Computed values

[r2SCAN] wurtzite GaN with B on 8.33% of the cation sites, stress-free, one quasi-random Ga44B4N48 cell, single domain (remark: the same calculation in r2SCAN+rVV10 missed its lab check): piezoelectric constant d33 = 1.7 pm/V, piezoelectric constant d31 = -1.0 pm/V, piezoelectric constant d15 = -2.2 pm/V, piezoelectric constant d33,f of a clamped film (along c) = 1.25 pm/V
[HSE06 band edges on the r2SCAN+rVV10 line-up] a shorted capacitor of tetragonal (P4mm) PbTiO3 (001) between V(001) electrodes, 17 cation planes thick, ending in TiO2, bcc V strained to fit the film, abrupt single-domain model (remark: this method missed its lab check; the electrode is strained by up to 7.9%; sensitive to the k-mesh; carriers spilled into the film in r2SCAN+rVV10, so barriers and fields reflect a pinned band edge, not the interface): electron barrier (interface that the polarization points away from) = 0.46 eV, electron barrier (interface that the polarization points toward) = 0.18 eV, hole barrier (interface that the polarization points away from) = 2.43 eV, hole barrier (interface that the polarization points toward) = 2.70 eV
[r2SCAN-D4//ωB97X-D3(BJ)] product complex of the gas-phase ligand exchange Al(CH3)2Cl + AlCl3 → Al(CH3)Cl2 + Al(CH3)Cl2, total electron spin 0 (remark: not checked against measurements): enthalpy at 298 K relative to the separated reactants = -147.6 kJ/mol
[RPBE on r2SCAN geometries] Nb (Im-3m), Mn on Nb's site at the top of the slip by 1/2[1-11] on (110) (remark: not checked against measurements; this method finds another magnetic state): segregation energy (on the site nearest the fault plane, negative if bound) = 0.027 eV, segregation energy (on the lowest site near the fault, negative if bound) = 0.005 eV